{"compound": "Sr6YFe(BO3)6", "space_group": "No. 148", "system": "at T = 300 K", "method": "r2SCAN+U", "median MFP of heat-carrying phonons [nm]": 18, "median phonon group velocity (heat-carrying modes) [km s⁻¹]": 3.0, "median heat-carrier lifetime [ps]": 5.0}
{"compound": "CoTeO4", "space_group": "No. 10", "system": "at T = 300 K", "method": "r2SCAN+U+rVV10", "median MFP of heat-carrying phonons [nm]": 37, "median phonon group velocity (heat-carrying modes) [km s⁻¹]": 3.9, "median heat-carrier lifetime [ps]": 9.5}
{"compound": "TaVO4", "space_group": "C2/m", "system": "at 300 K", "method": "r2SCAN+U", "median MFP of heat-carrying phonons [nm]": 66, "median phonon group velocity (heat-carrying modes) [km s⁻¹]": 3.0, "median heat-carrier lifetime [ps]": 18}
{"compound": "Ba3SmInS6", "space_group": "No. 167", "system": "at T = 300 K", "method": "r2SCAN+rVV10", "median MFP of heat-carrying phonons [nm]": 35, "median phonon group velocity (heat-carrying modes) [km s⁻¹]": 2.4, "median heat-carrier lifetime [ps]": 13}